Within DFT (r2SCAN), Ag3InSn2 (Cmcm) is found to have a width of the hyperbolic region of 0.00 eV and a mean interband ε″ (800–2500 nm) of 49.

Sr4PbPt4O11 (P-1) was studied in DFT (r2SCAN), where its conduction-band density-of-states effective mass equals 0.74 mₑ, its effective density of states in the conduction band at 300 K equals 1.6e+19 cm^-3, its energy separation to the next conduction band equals 0.38 eV, its m_h equals 14 mₑ, its density of states effective mass of holes equals 16 mₑ and its VB effective density of states at 300 K equals 1.6e+21 cm^-3.